Simulation summary

HBr-adsorbed rutile TiO₂(110) (surface density 7.8 HBr nm⁻², no preadsorbed species), removal of one surface atom as TiBr4(g), 1.15 nm² slab cell / rev-vdW-DF2//r²SCAN+rVV10 (remark: not checked against measurements; an upper bound; sensitive to the slab's thickness) / removal energy of the most easily removed site found, with surface species providing any ligands 1.73 eV
(2×1) Si(100) with H on every dimer atom, one each, plus 3.4 adsorbed HF per nm², removal of one surface atom as SiF2(g), 1.18 nm² slab cell / RPBE//r²SCAN+rVV10 (remark: not checked against measurements; a rebuilt layer, which a real surface needn't reach; an upper bound) / removal energy of the most easily removed site found, with surface species providing any ligands 1.50 eV
initially bare Ge(100), with buckled dimers (p(2×2)), after adsorbing 4.7 F per nm², removal of one surface atom as GeF(g), 1.28 nm² cell / rev-vdW-DF2//r²SCAN+rVV10 (remark: not checked against measurements; an upper bound) / removal energy of the most easily removed site found, with surface species providing any ligands 3.58 eV
hydroxylated wurtzite ZnO(0001) with 5.6 bridging OH per nm², plus 7.4 HF per nm² adsorbed on it, removal of one surface atom as ZnF2(g), 1.08 nm² slab cell / HSE06//r²SCAN+rVV10 (remark: not checked against measurements; a rebuilt layer, which a real surface needn't reach; an upper bound; the polar slab has an unscreened field) / removal energy of the most easily removed site found, with surface species providing any ligands 3.22 eV
(2×1) O/Mo(110) surface (1/2 ML O in 3-fold hollows) with an additional 14.3 adsorbed F per nm², removal of one surface atom as MoOF4(g), 1.12 nm² slab cell / rev-vdW-DF2//r²SCAN+rVV10 (remark: not checked against measurements; a rebuilt layer, which a real surface needn't reach; an upper bound) / removal energy of the most easily removed site found, with surface species providing any ligands 2.95 eV
OH-terminated a-HfO₂ (6.7 OH/nm² before exposure) after taking up 1.7 HF/nm², removal of one surface atom as H2O(g), 1.20 nm² slab cell / HSE06//r²SCAN+rVV10 (remark: not checked against measurements; a rebuilt layer, which a real surface needn't reach; an upper bound; one patch of a glass that a learned potential made) / removal energy of the most easily removed site found, with surface species providing any ligands 1.40 eV
initially bare InP(110) surface at HCl coverage of 8.2 nm⁻², removal of one surface atom as InCl3(g), 1.47 nm² slab cell / r²SCAN+rVV10 (remark: not checked against measurements; a rebuilt layer, which a real surface needn't reach; an upper bound) / removal energy of the most easily removed site found, with surface species providing any ligands 2.45 eV
NiAl(110) slab, initially bare, with F surface coverage of 4.3 atoms per square nanometre, removal of one surface atom as Ni(g), 0.92 nm² slab cell / rev-vdW-DF2//r²SCAN+rVV10 (remark: not checked against measurements; a rebuilt layer, which a real surface needn't reach; an upper bound) / removal energy of the most easily removed site found, with surface species providing any ligands 5.19 eV
Si₀.₅Ge₀.₅(100)-(2×1) precovered with 1 ML Cl (one per dimer atom), after adsorptive uptake of 19.6 O/nm², removal of one surface atom as GeCl(g), 1.23 nm² slab cell / r²SCAN+rVV10 (remark: not checked against measurements; a rebuilt layer, which a real surface needn't reach; an upper bound; one random arrangement of the alloy) / removal energy of the most easily removed site found, with surface species providing any ligands 5.38 eV
α-cristobalite SiO₂(101) with an initial single-silanol density of 4.9 nm⁻², following HF adsorption at 3.7 nm⁻², removal of one surface atom as H2O(g), 1.63 nm² slab cell / RPBE//r²SCAN+rVV10 (remark: not checked against measurements; an upper bound) / removal energy of the most easily removed site found, with surface species providing any ligands 0.38 eV
initially bare AlN(101̄0) surface at HBr coverage of 6.5 nm⁻², removal of one surface atom as NH3(g), 0.93 nm² slab cell / r²SCAN+rVV10 (remark: not checked against measurements; an upper bound) / removal energy of the most easily removed site found, with surface species providing any ligands 3.87 eV
initially bare amorphous Al2O3, after adsorbing 5.4 HF per nm², removal of one surface atom as AlF3(g), 1.11 nm² cell / r²SCAN+rVV10 (remark: not checked against measurements; a rebuilt layer, which a real surface needn't reach; an upper bound; one patch of a glass that a learned potential made; the slab may be too thin) / removal energy of the most easily removed site found, with surface species providing any ligands 5.78 eV
originally bare GaN(101̄0) in which 3.0 N per nm² were replaced by 3 Cl apiece, removal of one surface atom as GaCl3(g), 0.99 nm² slab cell / r²SCAN+rVV10 (remark: not checked against measurements; a rebuilt layer, which a real surface needn't reach; an upper bound) / removal energy of the most easily removed site found, with surface species providing any ligands 3.17 eV
4H-SiC(0001), with one H on each top Si atom, after replacing 12.2 H per nm² by F, removal of one surface atom as SiF(g), 0.98 nm² slab cell / RPBE//r²SCAN+rVV10 (remark: not checked against measurements; a rebuilt layer, which a real surface needn't reach; an upper bound; on the hexagonally stacked one of this polytype's two terraces) / removal energy of the most easily removed site found, with surface species providing any ligands 8.35 eV
fluorinated m-ZrO₂(001), with 7.5 bridging F per nm², after adsorbing 5.6 HF per nm², removal of one surface atom as H2O(g), 1.07 nm² slab cell / HSE06//r²SCAN+rVV10 (remark: not checked against measurements; a rebuilt layer, which a real surface needn't reach; an upper bound) / removal energy of the most easily removed site found, with surface species providing any ligands 0.75 eV
RuAl(110) slab, initially bare, with Cl surface coverage of 4.0 atoms per square nanometre, removal of one surface atom as AlCl3(g), 1.00 nm² slab cell / rev-vdW-DF2//r²SCAN+rVV10 (remark: not checked against measurements; an upper bound; r2SCAN+rVV10's magnetism here may be an artefact) / removal energy of the most easily removed site found, with surface species providing any ligands 4.52 eV
clean Ru(0001) surface after uptake of 1.3 H atoms/nm², removal of one surface atom as Ru(g), 0.76 nm² slab cell / rev-vdW-DF2//r²SCAN+rVV10 (remark: not checked against measurements; an upper bound) / removal energy of the most easily removed site found, with surface species providing any ligands 8.75 eV
clean Al(110) surface after uptake of 2.2 S atoms/nm², removal of one surface atom as Al(g), 0.90 nm² slab cell / RPBE//r²SCAN+rVV10 (remark: not checked against measurements; an upper bound) / removal energy of the most easily removed site found, with surface species providing any ligands 3.10 eV
clean C(100)-(2×1) surface of diamond, with symmetric dimers, after uptake of 2.0 H atoms/nm², removal of one surface atom as CH2(g), 1.01 nm² slab cell / HSE06//r²SCAN+rVV10 (remark: not checked against measurements; an upper bound; r2SCAN+rVV10's magnetism here may be an artefact) / removal energy of the most easily removed site found, with surface species providing any ligands 10.73 eV
reconstructed clean β-Ga₂O₃(010) surface after adsorption of 7.3 HBr molecules per nm², removal of one surface atom as GaBr3(g), 1.37 nm² slab cell / r²SCAN+rVV10 (remark: not checked against measurements; a rebuilt layer, which a real surface needn't reach; an upper bound) / removal energy of the most easily removed site found, with surface species providing any ligands 1.35 eV
single-layer MoS₂ after substitution of 1.4 S/nm² by Cl, removal of one surface atom as SCl2(g), 1.40 nm² slab cell / HSE06//r²SCAN+rVV10 (remark: not checked against measurements; an upper bound) / removal energy of the most easily removed site found, with surface species providing any ligands 6.76 eV
clean Cu(100) surface after uptake of 15.8 Cl atoms/nm², removal of one surface atom as Cu(g), 1.01 nm² slab cell / r²SCAN+rVV10 (remark: not checked against measurements; a rebuilt layer, which a real surface needn't reach; an upper bound) / removal energy of the most easily removed site found, with surface species providing any ligands 3.92 eV
initially bare cubic TaN(100), after adsorbing 15.6 Cl per nm², removal of one surface atom as TaCl5(g), 0.77 nm² cell / rev-vdW-DF2//r²SCAN+rVV10 (remark: not checked against measurements; a rebuilt layer, which a real surface needn't reach; an upper bound; r2SCAN+rVV10's magnetism here may be an artefact; the slab may be too thin; the starting surface has a lower form) / removal energy of the most easily removed site found, with surface species providing any ligands 6.15 eV
InGaZnO₄ (amorphous, initially bare) after HCl adsorption to a surface coverage of 6.0 per square nanometer, removal of one surface atom as GaCl3(g), 1.16 nm² slab cell / r²SCAN+rVV10 (remark: not checked against measurements; a rebuilt layer, which a real surface needn't reach; an upper bound; one patch of a glass that a learned potential made) / removal energy of the most easily removed site found, with surface species providing any ligands 3.61 eV